compound, system, theory, remark, result
interstitial H in amorphous In-Zn oxide (In:Zn = 1:2), "156-atom sample no. 2, Fermi level at the conduction band minimum, against ½H2", r²SCAN, "a learned potential made the glass; the activation energy is too high, to judge by measurements; corrected for the glass's own relaxation", "sum of the lowest formation energy and the long-range migration barrier, charge +1 -0.22 eV"
an O vacancy in amorphous InGaZnO4 of low density (5.24 g/cm³), "168-atom sample no. 4, Fermi level at the conduction band minimum, against ½O2", HSE, a learned potential made the glass; not checked against measurements, "sum of the lowest formation energy and the long-range migration barrier, charge +2 4.05 eV"
oxygen vacancy in amorphous In–Ga–Zn–O (In:Ga:Zn = 1:2:1), "averaged over samples, Fermi level at E_C, chemical potential from ½O2", r²SCAN, a learned potential made the glass; not checked against measurements, "sum of the lowest formation energy and the long-range migration barrier, charge +2 3.68 eV"
"oxygen vacancy in amorphous mixed Ga–Zn oxide, metal ratio Ga:Zn = 1:2", "Δμ = 0 relative to ½O2, E_F = CBM, sample 3 with 156 atoms", r²SCAN, a learned potential made the glass; not checked against measurements; corrected for the glass's own relaxation, "sum of the lowest formation energy and the long-range migration barrier, charge +2 4.28 eV"
H interstitial in 1:1:4 (In:Ga:Zn) amorphous In-Ga-Zn oxide, "Δμ = 0 relative to ½H2, E_F = CBM, sample 5 with 156 atoms", r²SCAN, "a learned potential made the glass; the activation energy is too high, to judge by measurements", "sum of the lowest formation energy and the long-range migration barrier, charge +1 0.24 eV"
H interstitial in 2:2:1 (In:Ga:Zn) amorphous In-Ga-Zn oxide, "Δμ = 0 relative to ½H2, E_F = CBM, sample 5 with 168 atoms", HSE06 (relaxed in HSE06), "a learned potential made the glass; the activation energy is too high, to judge by measurements", "sum of the lowest formation energy and the long-range migration barrier, charge +1 0.16 eV"
H_i in a-In2O3, "Δμ = 0 relative to ½H2, E_F = CBM, sample 3 with 180 atoms", HSE06 (relaxed in HSE06), "a learned potential made the glass; the activation energy is too high, to judge by measurements", "sum of the lowest formation energy and the long-range migration barrier, charge +1 -0.30 eV"
"oxygen vacancy in amorphous mixed Ga–Zn oxide, metal ratio Ga:Zn = 2:1", "Δμ = 0 relative to ½O2, E_F = CBM, sample 6 with 168 atoms", DD-PBE0, a learned potential made the glass; not checked against measurements; the highest saddle's energy is only estimated, "sum of the lowest formation energy and the long-range migration barrier, charge +2 6.40 eV"
an O vacancy in amorphous In-Zn oxide (In:Zn = 1:1), "162-atom sample no. 2, Fermi level at the conduction band minimum, against ½O2", HSE, a learned potential made the glass; not checked against measurements, "sum of the lowest formation energy and the long-range migration barrier, charge +2 2.85 eV"
oxygen vacancy in amorphous In–Ga–Zn–O (In:Ga:Zn = 2:1:3), "Δμ = 0 relative to ½O2, E_F = CBM, sample 2 with 162 atoms", HSE06 (relaxed in HSE06), a learned potential made the glass; not checked against measurements; the highest saddle's energy is only estimated; corrected for the glass's own relaxation, "sum of the lowest formation energy and the long-range migration barrier, charge +2 2.73 eV"
oxygen vacancy in amorphous In–Ga–Zn–O (In:Ga:Zn = 1:3:6), "Δμ = 0 relative to ½O2, E_F = CBM, sample 3 with 154 atoms", HSE, a learned potential made the glass; not checked against measurements, "sum of the lowest formation energy and the long-range migration barrier, charge +2 4.53 eV"
interstitial hydrogen in amorphous gallium zinc oxide (Ga:Zn = 5:1), "Δμ = 0 relative to ½H2, E_F = CBM, sample 3 with 174 atoms", DD-PBE0, "a learned potential made the glass; the activation energy is too high, to judge by measurements", "sum of the lowest formation energy and the long-range migration barrier, charge +1 1.66 eV"